{"compound": "ordered BaIn2.5AlGa0.5", "space_group": "P-4m2", "method": "TM", "remark": "doubtful: it includes the strain energy of another functional's geometry", "enthalpy of mixing ΔH_mix from the P-4m2 end members Ba2In5Al3 and Ba2In5Ga3 [meV/atom]": -0.812}